Calculated properties

Formula & Symmetry & Case & lab value & Theory & Computed width of the largest electronic gap close to EF [eV] & Computed E_LUMO − E_HOMO [eV] \\
\hline
CaMg2Al2N4 & Cm & - & - & r2SCAN & 2.811 & 2.811 \\
Pb5CdSe3Te3 & P1 & neutral antisite Se on the Te sublattice (Se_Te) (next to 1 Cd and 5 Pb), calculated in a cell of 24 atoms & - & HSE06 & 1.057 & 1.057 \\
CaIn2TiO6 & R3 & - & - & N12 & 2.907 & 2.907 \\
Cd8S3Se3Te2 & Pm & neutral missing Se atom (V_Se) (site 1 of 2), calculated in a cell of 32 atoms & - & HSE06 & 1.840 & 1.840 \\
SrBiVO5 & P-1 & neutral missing O atom (Va_O) (site 4 of 5), calculated in a cell of 32 atoms & - & r2SCAN & 2.026 & 2.026 \\
paraelectric antimony sulfoiodide & - & - & optical gap = 1.95 eV (paraelectric, 300 K, optical absorption edge) & r²SCAN+D4 & 1.926 & 1.926 \\
InSb (indium antimonide) & P3m1 & - & InSb (cubic, F-43m): band gap = 0.18 eV (300 K) & HSE06 & 0.334 & 0.334 \\
GaVO4 & Cmcm & - & - & r²SCAN+D3(BJ) & 3.582 & 3.582 \\